DFT results

GaB2N2P (P3m1, No. 156), pressurized to 15 GPa by PBEsol -> me* 0.39 m_0
KYS2 (R-3m, No. 166) by GLLB-SC -> me* 0.63 m_0
In2AlP2As (Cm, No. 8) by r2SCAN -> me* 0.11 m_0
Mg2TiSnO6 (R3, No. 146) by PBEsol -> me* 0.79 m_0